First-principles data

HSE06 run on Dy2(CO3)3 (I213) (remark: 4f levels left out) finished: calculated Eg = 7.77 eV
HSE06 run on InSb2O4Br (P4/mmm) finished: calculated Eg = 1.85 eV
HSE06 run on InAl₃B₄O₁₂ (R32) finished: calculated Eg = 4.87 eV
HSE06 run on KAlSb4 (Pnma) finished: calculated Eg = 0.71 eV
HSE06 run on Sr₂MgZn₂Sn₂P₄O₁₆ (P1) finished: calculated Eg = 2.58 eV
HSE06 run on Li2Ni3TeO8 (C2/m) finished: calculated Eg = 1.79 eV
HSE06 run on MnLiK₂P₂ (Ibam) finished: calculated Eg = 0.00 eV
HSE06 run on Tm₃NdLi₄Se₈ (R-3m) (remark: 4f levels left out) finished: calculated Eg = 2.35 eV